With r²SCAN+rVV10, we obtain for Re_3 cluster supported on a WSe2 monolayer (lowest-energy 3D or upright configuration) a minimum Re-Re interatomic distance in the cluster of 2.16 Å, a shortest distance to a surface Se atom of 2.41 Å, a net atomic charge summed over the cluster, Bader method of 0.48 e, a net Hirshfeld spin moment of the cluster of 0.9 μ_B and an adhesion energy relative to the free cluster frozen in its supported geometry (positive = bound) of 3.18 eV.

Calculations on Re3 cluster adsorbed on graphene (lowest-energy 3D or upright configuration) with r²SCAN+rVV10 yield a minimum Re-Re interatomic distance in the cluster of 2.23 Å, a shortest distance to a surface C atom of 2.18 Å, a net atomic charge summed over the cluster, Bader method of 0.84 e, a net Hirshfeld spin moment of the cluster of 2.8 μ_B and an adhesion energy relative to the free cluster frozen in its supported geometry (positive = bound) of 2.66 eV.